HSE06-D3(BJ)//r2SCAN+rVV10 run on a-SiO2 slab with 4.1 surface OH per nm², reaction O-[C3H9Si]* + LaCp3 → O-La(C5H5)2* + [C3H9Si]C5H5 (LaCp3 = tris(cyclopentadienyl)lanthanum) at a full inhibitor layer of (dimethylamino)trimethylsilane (bound by SiMe3(NMe2) + H* → SiC3H9* + C2H7N; 2.8 per nm²), less one molecule per cell,, surface cell area 1.45 nm² (remark: not checked against measurements; one patch of a glass that a learned potential made; the slab has a lower form) finished: apparent barrier (transition state vs. separated reactants) = 2.26 eV, barrier height measured from the adsorbed state = 3.30 eV, adsorbed-product state energy with respect to the isolated reactants = 0.69 eV, ΔEr for non-interacting reactants going to non-interacting products = 0.51 eV